Simulation summary

Al2PtZn2IrMn2 [P-4m2] by HSE06 -> average volume per atom 14 Å³ per atom
ThSi2-type YSi2 [I41/amd] by r²SCAN -> crystal density 4.186 g/cc, average nearest-neighbor distance ⟨dNN⟩ 2.582 Å, lattice parameter along the a axis 3.977 Å, lattice parameter c 14.55 Å, average of the 12 shortest interatomic distances from the Y site 3.087 Å [lab value: density = 4.39 g/cm³ (tetragonal, theoretical density), a = 4.04, c = 13.42 Å (alpha-ThSi2 type)]